## V2CAs (P63/mmc)
r2SCAN results
mean vibrational wavenumber of the V sublattice: 256 cm^-1
mean vibrational wavenumber of the C sublattice: 584 cm^-1
mean vibrational wavenumber of the As sublattice: 201 cm^-1

## orthorhombic Sr4AlRuO8 (No. 65)
r2SCAN results
average volume per atom: 13.2 A^3/atom

## tetragonal BeGeSb2 (No. 122), electrons
HSE06+SOC results
900 K Seebeck coefficient when doped to 1e+18 carriers per cubic centimeter: -4 μV K⁻¹
900 K Seebeck coefficient when doped to 1e+19 carriers per cubic centimeter: -236 μV K⁻¹
900 K Seebeck coefficient when doped to 1e+20 carriers per cubic centimeter: -192 μV K⁻¹
900 K Seebeck coefficient when doped to 1e+21 carriers per cubic centimeter: -102 μV K⁻¹

## orthorhombic Na4P3 (No. 63), at 300 K
r2SCAN results
remark: metallic, and in good metals electrons carry most of the heat; the lattice part leaves out scattering by electrons, so may be too high
lattice thermal conductivity along the a axis within a single 100 nm grain: 1.6 W m-1 K-1
lattice thermal conductivity κ_L of an individual 100 nm crystallite along the b axis: 1.1 W m-1 K-1
c-axis lattice thermal conductivity of a single 100 nm grain: 1.1 W m-1 K-1